{"formula": "amorphous InGaZnO₄ quenched at 270 K/ps", "case": "O atom (bonded to 2 In and 2 Zn at 1.98 to 2.18 Å), defect-free, quenched sample 7", "xc": "DFT (r2SCAN)", "remark": "such values missed their lab check; a learned potential made the glass", "¹⁷O quadrupole coupling constant (C_Q) [MHz]": 1.91, "η_Q": 0.38}